First-principles data

InGaZnO4 in a low-density amorphous state at 4.75 g/cm³, Zn atom (bonded to 4 O; to 5 O without the defect; 2.60 Å from the defect) at an O vacancy holding two H (charge +2; as one H on metal and a hydroxyl; the missing O was bonded to 2 In, 1 Ga and 1 Zn; nearest metals Ga at 1.9 Å, In at 2.2 Å, In at 2.6 Å, Zn at 2.6 Å and Zn at 3.5 Å)
functional: LAK on r2SCAN geometries
remark: such values missed their lab check; a learned potential made the glass
C_Q(⁶⁷Zn): -44.7 MHz

amorphous indium-zinc oxide (1:1 In:Zn), Zn atom (bonded to 4 O; 3.08 Å from the defect) at an O vacancy holding two H (charge +2; as one H on metal and a hydroxyl; the missing O was bonded to 2 In and 1 Zn; nearest metals Zn at 1.9 Å, In at 2.0 Å, In at 2.3 Å, In at 3.2 Å and In at 3.4 Å)
functional: HSE06 on r2SCAN geometries
remark: such values missed their lab check; a learned potential made the glass
C_Q(⁶⁷Zn): -22.5 MHz

amorphous oxide with a metal composition of In:Ga:Zn = 1:3:2, Zn atom (bonded to 5 O at 1.96 to 2.42 Å), pristine, quenched model 3
functional: r2SCAN with semicore states
remark: such values missed their lab check; a learned potential made the glass
C_Q(⁶⁷Zn): 19.4 MHz

amorphous gallium-zinc oxide (1:1 Ga:Zn), Zn atom (bonded to 5 O at 1.94 to 2.39 Å), pristine, quenched model 1
functional: LAK on r2SCAN geometries
remark: such values missed their lab check; a learned potential made the glass
C_Q(⁶⁷Zn): -10.1 MHz

amorphous oxide with a metal composition of In:Ga:Zn = 2:1:1, Zn atom (bonded to 4 O; 2.44 Å from the defect) at interstitial H (charge -1; as a hydroxyl; nearest metals Zn at 2.4 Å, Zn at 2.5 Å, In at 2.6 Å, In at 2.8 Å and In at 3.0 Å)
functional: LAK on r2SCAN geometries
remark: such values missed their lab check; a learned potential made the glass; metals trap two of the electrons, and in HSE06 such forms are almost never as stable as charge +1
C_Q(⁶⁷Zn): 18.7 MHz

amorphous indium-zinc oxide (1:5 In:Zn), Zn atom (bonded to 5 O at 1.99 to 2.21 Å), pristine, quenched model 1
functional: LAK on r2SCAN geometries
remark: such values missed their lab check; a learned potential made the glass; the sign means little, as η is near 1
C_Q(⁶⁷Zn): 12.0 MHz

amorphous In-Ga-Zn oxide (In:Ga:Zn = 3:1:2), Zn atom (bonded to 4 O at 1.91 to 2.15 Å), defect-free, quenched sample 6
functional: LAK on r2SCAN geometries
remark: such values missed their lab check; a learned potential made the glass
C_Q(⁶⁷Zn): -24.6 MHz

amorphous gallium-zinc oxide (5:1 Ga:Zn), Zn atom (bonded to 4 O; to 5 O without the defect; 2.53 Å from the defect) at an O vacancy (charge 0; the missing O was bonded to 2 Ga and 2 Zn; nearest metals Ga at 1.5 Å, Ga at 1.7 Å, Zn at 2.5 Å, Zn at 2.6 Å and Ga at 3.3 Å)
functional: LAK on r2SCAN geometries
remark: such values missed their lab check; a learned potential made the glass
C_Q(⁶⁷Zn): 36.0 MHz

amorphous oxide with a metal composition of In:Ga:Zn = 3:2:1, Zn atom (bonded to 4 O at 1.92 to 2.16 Å), pristine, quenched model 1
functional: DFT (r2SCAN)
remark: such values missed their lab check; a learned potential made the glass
C_Q(⁶⁷Zn): 33.0 MHz
quadrupolar asymmetry parameter ηQ: 0.57

amorphous In-Ga-Zn oxide (In:Ga:Zn = 1:1:2), Zn atom (bonded to 5 O at 1.93 to 2.32 Å), defect-free, quenched sample 6
functional: r2SCAN with semicore states
remark: such values missed their lab check; a learned potential made the glass
C_Q(⁶⁷Zn): -24.2 MHz

amorphous oxide with a metal composition of In:Ga:Zn = 1:1:4, Zn atom (bonded to 4 O; 2.84 Å from the defect) at interstitial H (charge -1; as a hydroxyl; nearest metals Zn at 2.2 Å, Zn at 2.7 Å, In at 2.7 Å, Zn at 2.7 Å and Zn at 2.8 Å)
functional: LAK on r2SCAN geometries
remark: such values missed their lab check; a learned potential made the glass; it may ionize in a larger cell; metals trap two of the electrons, and in HSE06 such forms are almost never as stable as charge +1
C_Q(⁶⁷Zn): -33.7 MHz

amorphous Ga-Zn oxide (Ga:Zn = 1:5), Zn atom (bonded to 4 O; 3.71 Å from the defect) at interstitial H (charge +1; as a hydroxyl; nearest metals Ga at 2.3 Å, Zn at 2.6 Å, Ga at 2.7 Å, Zn at 2.9 Å and Zn at 3.1 Å)
functional: DFT (r2SCAN)
remark: such values missed their lab check; a learned potential made the glass
C_Q(⁶⁷Zn): 14.2 MHz
quadrupolar asymmetry parameter ηQ: 0.86

amorphous oxide with a metal composition of In:Ga:Zn = 5:1:6, Zn atom (bonded to 5 O at 2.00 to 2.24 Å), pristine, quenched model 4
functional: LAK on r2SCAN geometries
remark: such values missed their lab check; a learned potential made the glass
C_Q(⁶⁷Zn): 18.1 MHz

amorphous oxide with a metal composition of In:Ga:Zn = 5:1:3, Zn atom (bonded to 5 O; to 4 O without the defect; 3.66 Å from the defect) at an O vacancy holding one H (charge +1; as H on metal; the missing O was bonded to 3 In and 1 Zn; nearest metals Zn at 1.6 Å, In at 2.1 Å, In at 2.6 Å, Zn at 3.0 Å and In at 3.0 Å)
functional: HSE06 on r2SCAN geometries
remark: such values missed their lab check; a learned potential made the glass
C_Q(⁶⁷Zn): 35.2 MHz

amorphous oxide with a metal composition of In:Ga:Zn = 1:2:1, Zn atom (bonded to 4 O; 3.05 Å from the defect) at an O vacancy holding one H (charge -1; as H on metal; the missing O was bonded to 3 Ga; nearest metals In at 1.6 Å, Zn at 1.7 Å, In at 2.6 Å, Ga at 2.7 Å and Zn at 3.9 Å)
functional: DFT (r2SCAN)
remark: such values missed their lab check; a learned potential made the glass; metals trap two of the electrons, and in HSE06 such forms are almost never as stable as charge +1
C_Q(⁶⁷Zn): 28.3 MHz
quadrupolar asymmetry parameter ηQ: 0.34

amorphous gallium-zinc oxide (2:1 Ga:Zn), Zn atom (bonded to 4 O at 1.88 to 2.20 Å), pristine, quenched model 2
functional: LAK on r2SCAN geometries
remark: such values missed their lab check; a learned potential made the glass
C_Q(⁶⁷Zn): 25.9 MHz

amorphous gallium-zinc oxide (1:2 Ga:Zn), Zn atom (bonded to 4 O; 3.15 Å from the defect) at interstitial H (charge +1; as a hydroxyl; nearest metals Zn at 2.5 Å, Zn at 2.5 Å, Zn at 2.7 Å, Zn at 2.9 Å and Zn at 3.2 Å)
functional: HSE06 on r2SCAN geometries
remark: such values missed their lab check; a learned potential made the glass; includes a lasting rearrangement of the glass
C_Q(⁶⁷Zn): -13.5 MHz

amorphous indium-zinc oxide (1:3 In:Zn), Zn atom (bonded to 3 O; to 4 O without the defect; 1.81 Å from the defect) at an O vacancy (charge 0; the missing O was bonded to 1 In and 3 Zn; nearest metals Zn at 1.6 Å, Zn at 1.8 Å, In at 1.9 Å, Zn at 3.1 Å and Zn at 3.2 Å)
functional: HSE06 on r2SCAN geometries
remark: such values missed their lab check; a learned potential made the glass; it may ionize in a larger cell
C_Q(⁶⁷Zn): -18.5 MHz

amorphous oxide with a metal composition of In:Ga:Zn = 1:3:6, Zn atom (bonded to 4 O; 3.70 Å from the defect) at interstitial H (charge -1; as a hydroxyl; nearest metals Zn at 2.4 Å, Zn at 2.5 Å, Zn at 2.6 Å, Ga at 2.6 Å and Zn at 3.0 Å)
functional: HSE06 on r2SCAN geometries
remark: such values missed their lab check; a learned potential made the glass; metals trap two of the electrons, and in HSE06 such forms are almost never as stable as charge +1; includes a lasting rearrangement of the glass
C_Q(⁶⁷Zn): -14.5 MHz

amorphous indium-zinc oxide (1:2 In:Zn), Zn atom (bonded to 4 O; 3.78 Å from the defect) at an O vacancy (charge 0; the missing O was bonded to 2 In and 2 Zn; nearest metals Zn at 1.7 Å, In at 1.8 Å, In at 2.1 Å, Zn at 2.9 Å and Zn at 3.5 Å)
functional: LAK on r2SCAN geometries
remark: such values missed their lab check; a learned potential made the glass; it may ionize in a larger cell
C_Q(⁶⁷Zn): 19.5 MHz